First-principles data

1. Sn2S3Se in C2: GW (G0W0 from r2SCAN) computed maximum gap around the Fermi energy 3.044 eV, computed energy of the lowest unoccupied state relative to the highest occupied state 3.044 eV
2. monoclinic Cs7Fe4F15 in No. 14, Ga-on-Fe substitution (site 1 of 2), 1 in every 8 substituted: DFT-HSE06 (remark: doubtful) computed maximum gap around the Fermi energy 1.991 eV